Calculated properties

Q: What does GGA-PBEsol give for the (110) facet of monoclinic PtTa$_5$ (No. 12) (9.5 Å film)?
A: The vacuum work function is 3.76 eV.

Q: What does GGA-PBEsol give for the (001) facet of tetragonal Ta$_3$Zr$_2$C$_5$ (No. 139) (11.3 Å film)?
A: The vacuum work function is 3.09 eV.

Task: estimate the GGA-PBEsol result for the (100) facet of orthorhombic MgCaGe (No. 62) (7.4 Å film).
Answer: vacuum work function 2.24 eV

Q: What does r2SCAN+SOC give for a two-dimensional structure of monoclinic SnW$_2$TaS$_8$ (No. 8) (1 layer)?
A: The vacuum work function is 5.94 eV.